Computed values

Q: What does PBEsol on r2SCAN geometries give for the recoil ejection of HfF from the surface of amorphous HfO2 (6.7 OH per nm²) after substitution of F for OH at 5.0 per nm² (outward normal recoil on the HfF moiety as a whole, bridging ligands shared with neighbours included, surface coordination 5 Hf-O/1 F-Hf, Hf 4.36 Å down from the highest atom, 1.19 nm² surface cell, 0 K) (remark: not checked against measurements; a learned potential made the glass)?
A: The frozen-atom removal energy (to take neutral HfF far away with every atom frozen) is 19.69 eV.